Calculated properties

- trigonal As2 Ga1 In3 N2 in P3m1: HSE06 hybrid DFT theoretical E_gap 0.00 eV
- tetragonal Cu2 Nb1 Si4 Ta1 in P4mm: DFT (PBEsol) (remark: without LO-TO splitting) ω_max(Γ) 384 cm-1
- triclinic Br2 Cl4 In1 Li1 Na2 in P1: vdW-DF-cx (remark: doubtful: it includes the strain energy of another functional's geometry) formation energy from the elements -1.62 eV atom⁻¹
- monoclinic La1 O8 Sc1 Ta2 in C2, under biaxial strain of -3% in the (100) plane: DFT (PBEsol) strain energy Es 22.51 meV/atom, average in-plane stress (tensile positive) -10.29 GPa
- monoclinic Se5 Te1 in C2: PET-OMAD-S (machine-learned potential) B0 29 GPa
- tetragonal In2 S2 Te1 in I41md: DFT (PBEsol) static dielectric constant κ 9.0
- monoclinic Br3 Cd1 in C2: WC theoretical direct gap Eg,dir 2.372 eV
- trigonal Al1 In3 N3 Sb1 in P3m1, lattice parameters set to In3AlN3As values: WC N(E) within ~0.2 eV of EF 0.108 states/eV per atom
- orthorhombic Ga2 Se2 Te1 in Immm: PET-OMAD-S (machine-learned potential) lowest ω_opt(Γ) (< 0 if imaginary) -104.2 cm-1
- CsKAgF5 in Pmmm: DFT-LDA transverse wave speed cT in a polycrystalline solid 1.588 km s⁻¹, elastic-constant Debye temperature TD 202.7 K
- tetragonal F4 Ga1 Tl1 in P4/mmm: DFT (PBEsol) (remark: without LO-TO splitting) ω_max(Γ) 616 cm-1
- M'-yttrium orthotantalate, under +3% shear between [010] and [100]: DFT (PBEsol) (remark: without LO-TO splitting) ω_max(Γ) 802 cm-1; vs expt.: unstrained YTaO4 (M' (modified monoclinic), P2/c): highest zone-centre phonon = 818 cm⁻¹ (powder, Raman-active modes only, Raman spectroscopy)